adlayer of MeCp on Hf/N-terminated HfN(100), in-plane cell area 1.54 nm² by rev-vdW-DF2 => Φ at 0.6 adsorbates per nm² 2.93 eV, adsorbate Bader charge, averaged over the adlayer, at 0.6 adsorbates/nm² -0.69 e, Φ at 1.3 adsorbates per nm² 2.87 eV, adsorbate Bader charge, averaged over the adlayer, at 1.3 adsorbates/nm² -0.70 e, Φ at 1.9 adsorbates per nm² 2.99 eV, adsorbate Bader charge, averaged over the adlayer, at 1.9 adsorbates/nm² -0.68 e
N,N'-dimethylacetamidinate on NiSi(111) with mixed Ni–Si termination, 1.54 nm² cell, Me-amd: N,N'-dimethylacetamidinate by rev-vdW-DF2 (remark: the surface itself rearranges; a forced packing, past saturation) => Φ at 5.2 adsorbates per nm² 2.69 eV, adsorbate Bader charge, averaged over the adlayer, at 5.2 adsorbates/nm² -0.74 e
tantalum(III) nitride (TaN) in P-6m2, free-standing [0001] nanowire (d = 1.07 nm), 24 atoms per unit cell, composition Ta12N12 by r2SCAN (remark: this method missed its lab check on elements' work functions; magnetic here, unlike the bulk, perhaps spuriously) => work function 4.39 eV
molybdenum monophosphide (MoP) in P-6m2, free-standing [2-1-10] nanowire (d = 0.83 nm), 12 atoms per unit cell, composition Mo6P6 by RPBE on rescaled r2SCAN geometries (remark: this method missed its lab check on elements' work functions) => work function 4.06 eV
cobalt monoaluminide (CoAl) in Pm-3m, free-standing (110) nanofilm (thickness 1.2 nm), slab of 6 atomic layers, ordered O adlayer (8.9 atoms/nm²) on the top surface by RPBE on rescaled PBEsol geometries (remark: this method missed its lab check on elements' work functions) => average work function of the top and bottom surfaces 5.21 eV
clean TiSi2(001) with the C54 structure, full inhibitor layer of bis(dimethylamino)dimethylsilane (bound by SiMe2(NMe2)2 → SiC4H12N* + C2H6N*), inhibitor coverage 1.3 nm⁻² (molecules), 1.57 nm² cell by r2SCAN+rVV10 (remark: the slab has a lower form) => work function Φ 2.92 eV
copper (Cu) in Fm-3m, free-standing (100) nanofilm (thickness 0.72 nm), 4-atomic-layer-thick film by r2SCAN (remark: this method missed its lab check on elements' work functions) => work function 4.54 eV
elemental ruthenium (Ru) in P63/mmc, free-standing (0001) nanofilm (thickness 1.71 nm), slab of 8 atomic layers, ordered H adlayer (7.9 atoms/nm²) on the top surface by RPBE on rescaled r2SCAN geometries (remark: this method missed its lab check on elements' work functions) => average work function of the top and bottom surfaces 4.86 eV
Zn(0001) substrate with a pseudomorphic Os coating, 2 atomic layers thick by r2SCAN+rVV10 => work function Φ 5.31 eV, shortest distance between the first layer and substrate Zn atoms 2.75 Å, average Bader charge of the first-layer atoms -0.08 e, abs(ms) per atom in the topmost layer, Hirshfeld partitioning 0.00 μ_B, Ed − EF of the surface layer -2.08 eV
one Cu atom on free-standing graphene with a six-atom hole (one ring) whose 6 rim atoms each carry one F, where it lands, in a periodic sheet of 72 atoms by r2SCAN+rVV10 => work function Φ from the vacuum level on the atom's side 4.12 eV
adlayer of iPr-amd on Co/Si-terminated CoSi2(110), 1.62 nm² cell, iPr-amd: N,N'-diisopropylacetamidinate by rev-vdW-DF2 (remark: a forced packing, past saturation) => Φ at 2.5 adsorbates per nm² 2.79 eV, adsorbate Bader charge, averaged over the adlayer, at 2.5 adsorbates/nm² -0.77 e
an adlayer of atomic O on Si-terminated hexagonal MoSi2(10-11), 1.07 nm² cell by rev-vdW-DF2 (remark: lies above a mixture of thinner and denser layers in rev-vdW-DF2) => Φ at 3.7 adsorbates per nm² 5.20 eV, adsorbate Bader charge, averaged over the adlayer, at 3.7 adsorbates/nm² -1.59 e, Φ at 9.4 adsorbates per nm² 5.61 eV, adsorbate Bader charge, averaged over the adlayer, at 9.4 adsorbates/nm² -1.59 e
Al(CH3) adsorbed on Ir(211), in-plane cell area 1.09 nm² by rev-vdW-DF2 => Φ at 5.5 adsorbates per nm² 4.80 eV, adsorbate Bader charge, averaged over the adlayer, at 5.5 adsorbates/nm² 1.34 e, Φ at 6.4 adsorbates per nm² 4.75 eV, adsorbate Bader charge, averaged over the adlayer, at 6.4 adsorbates/nm² 1.34 e, Φ at 8.2 adsorbates per nm² 4.40 eV, adsorbate Bader charge, averaged over the adlayer, at 8.2 adsorbates/nm² 1.32 e
pseudomorphic titanium on a bare TiC (100) surface, 3 atomic layers thick by r2SCAN+rVV10 => work function Φ 4.04 eV, shortest distance between the first layer and substrate C atoms 2.10 Å, abs(ms) per atom in the topmost layer, Hirshfeld partitioning 0.99 μ_B, Ed − EF of the surface layer 1.16 eV
RuAl(110) + 4.0 H/nm² (adsorbed on the bare surface), surface area of 1.00 nm² per cell by RPBE//r2SCAN+rVV10 (remark: r2SCAN+rVV10 missed its lab check on level shifts; r2SCAN+rVV10's magnetism here may be an artefact) => work function Φ 4.60 eV, ΔWF vs. unmodified surface 0.01 eV
Pd(110) substrate with a pseudomorphic Ti coating, 2 atomic layers thick by r2SCAN+rVV10 (remark: the slab's magnetism may be an artefact; a stack has a lower form in a 2×2 cell) => work function Φ 3.83 eV, shortest distance between the first layer and substrate Pd atoms 2.59 Å, average Bader charge of the first-layer atoms 0.81 e, abs(ms) per atom in the topmost layer, Hirshfeld partitioning 1.63 μ_B, Ed − EF of the surface layer 1.18 eV
adlayer of NO on the Si-terminated (110) surface of Mo5Si3, in-plane cell area 1.01 nm² by rev-vdW-DF2 (remark: the surface itself rearranges; at best metastable in rev-vdW-DF2) => Φ at 11.9 adsorbates per nm² 6.23 eV, adsorbate Bader charge, averaged over the adlayer, at 11.9 adsorbates/nm² -1.48 e, Φ at 14.9 adsorbates per nm² 6.61 eV, adsorbate Bader charge, averaged over the adlayer, at 14.9 adsorbates/nm² -1.34 e
adlayer of CH3O on the Al-terminated (110) surface of Al3Ta, in-plane cell area 1.4 nm² by rev-vdW-DF2 (remark: the surface itself rearranges; may be far too high, as forms that rebuild the surface were set aside) => Φ at 11.5 adsorbates per nm² 2.52 eV, adsorbate Bader charge, averaged over the adlayer, at 11.5 adsorbates/nm² -0.91 e, Φ at 12.9 adsorbates per nm² 2.37 eV, adsorbate Bader charge, averaged over the adlayer, at 12.9 adsorbates/nm² -0.90 e
molybdenum (Mo) in Im-3m, free-standing (100) nanofilm (thickness 0.63 nm), 4-atomic-layer-thick film by PBEsol on rescaled r2SCAN geometries (remark: this method missed its lab check on elements' work functions) => work function 3.94 eV
C6H6 adsorbed on Al-terminated γ-TiAl(110), in-plane cell area 1.37 nm² by rev-vdW-DF2 (remark: at best metastable in rev-vdW-DF2; a forced packing, past saturation) => Φ at 4.4 adsorbates per nm² 3.90 eV
C2H5 adsorbed on Co(0001), in-plane cell area 0.85 nm² by rev-vdW-DF2 => Φ at 1.2 adsorbates per nm² 4.42 eV, adsorbate Bader charge, averaged over the adlayer, at 1.2 adsorbates/nm² -0.31 e, Φ at 2.4 adsorbates per nm² 4.16 eV, adsorbate Bader charge, averaged over the adlayer, at 2.4 adsorbates/nm² -0.35 e, Φ at 3.5 adsorbates per nm² 3.85 eV, adsorbate Bader charge, averaged over the adlayer, at 3.5 adsorbates/nm² -0.36 e
titanium(III) nitride (TiN) in Fm-3m, free-standing [111] nanowire (d = 0.79 nm), 38 atoms per unit cell, composition Ti19N19 by RPBE on rescaled r2SCAN geometries (remark: this method missed its lab check on elements' work functions) => work function 3.23 eV
an adlayer of atomic N on Ni(111), 0.85 nm² cell by rev-vdW-DF2 (remark: lies above a mixture of thinner and denser layers in rev-vdW-DF2) => Φ at 11.8 adsorbates per nm² 6.38 eV, adsorbate Bader charge, averaged over the adlayer, at 11.8 adsorbates/nm² -0.80 e, Φ at 17.7 adsorbates per nm² 7.58 eV, adsorbate Bader charge, averaged over the adlayer, at 17.7 adsorbates/nm² -0.51 e
elemental rhodium (Rh) in Fm-3m, free-standing (100) nanofilm (thickness 1.71 nm), 9-atomic-layer-thick film by PBEsol on rescaled r2SCAN geometries (remark: this method missed its lab check on elements' work functions) => work function 5.21 eV
VSi2 in P6222, free-standing 0.42 nm thick (0001) film, 2 atomic layers by r2SCAN (remark: this method missed its lab check on elements' work functions; magnetic here, unlike the bulk, perhaps spuriously) => work function 4.22 eV
Si-terminated HfSi(210) (lattice parameters b < c < a) covered with atomic chlorine, in-plane cell area 1.07 nm² by rev-vdW-DF2 (remark: at best metastable in rev-vdW-DF2; may be far too high, as forms that rebuild the surface were set aside) => Φ at 13.1 adsorbates per nm² 5.96 eV, adsorbate Bader charge, averaged over the adlayer, at 13.1 adsorbates/nm² -0.58 e
layer of C adatoms on the Si-terminated (112) surface of tetragonal WSi2, in-plane cell area 1.24 nm² by rev-vdW-DF2 => Φ at 0.8 adsorbates per nm² 4.68 eV, adsorbate Bader charge, averaged over the adlayer, at 0.8 adsorbates/nm² -1.98 e
ruthenium monosilicide (RuSi) in Pm-3m, free-standing (111) nanofilm (thickness 0.76 nm), 9-atomic-layer slab with two Si-terminated surfaces by RPBE on rescaled r2SCAN geometries (remark: this method missed its lab check on elements' work functions) => work function 4.98 eV
tungsten monocarbide (WC) in P-6m2, free-standing (10-10) nanofilm (thickness 0.51 nm), 4 atomic layers thick, inequivalent surfaces, C termination on top by RPBE on rescaled r2SCAN geometries (remark: this method missed its lab check on elements' work functions) => average work function of the top and bottom surfaces 5.14 eV
coherently strained Mg film on bare cubic TaN(100), 3 atomic layers thick by r2SCAN+rVV10 (remark: a soft, vacancy-free slab, unlike the real crystal; the slab's layers can slide, which moves energies by 0.2 eV) => work function Φ 3.78 eV, shortest distance between the first layer and substrate N atoms 2.17 Å, abs(ms) per atom in the topmost layer, Hirshfeld partitioning 0.00 μ_B
aluminium (Al) in Fm-3m, free-standing (111) nanofilm (thickness 0.69 nm), slab of 3 atomic layers, ordered H adlayer (7.3 atoms/nm²) on the top surface by RPBE on rescaled r2SCAN geometries (remark: this method missed its lab check on elements' work functions) => average work function of the top and bottom surfaces 3.75 eV
adlayer of SiCl on the Si-terminated (10-12) surface of TaSi2, in-plane cell area 1.53 nm² by rev-vdW-DF2 (remark: the surface itself rearranges) => Φ at 5.2 adsorbates per nm² 5.40 eV, adsorbate Bader charge, averaged over the adlayer, at 5.2 adsorbates/nm² -0.22 e, Φ at 6.5 adsorbates per nm² 5.42 eV, adsorbate Bader charge, averaged over the adlayer, at 6.5 adsorbates/nm² -0.18 e, Φ at 10.5 adsorbates per nm² 5.40 eV, adsorbate Bader charge, averaged over the adlayer, at 10.5 adsorbates/nm² -0.12 e